Simulation summary

C2KN5O2 in P2_1/c, window: 50 200; DFT-r2SCAN; strongest IR peak position (50–200 cm⁻¹): 147 cm-1; I_IR of the most intense line in the range 50–200 cm⁻¹: 66 km/mol per formula unit; volume-normalised total infrared band strength in the range 50–200 cm⁻¹: 1.37 km/mol per Å³; fraction of the full-spectrum IR intensity in the strongest line between 50 and 200 cm⁻¹: 2 %; maximum phonon frequency ω_max at the Gamma point (no NAC): 1642 cm-1